Computed values

| compound | case | theory | remark | E_rel of the initial state (ref. charge-neutral passivated site alone and free HF) [eV] | transition-state energy relative to the isolated neutral passivated site and gas-phase HF [eV] | reaction energy ΔEr with non-interacting reactants and non-interacting products [eV] |
|---|---|---|---|---|---|---|
| near-interface Si dangling bond with one Si–Si and two Si–O back bonds in a stack of SiO2 on Si0.75Ge0.25(110) coherently strained to Si | 1.4 Å into the amorphous SiO2 from interface 1, total charge 0, reaction: Si-H + HF → Si-F + H2 | RPBE | one path at one site in one model; not checked against measurements | 0.10 | 1.58 | -1.19 |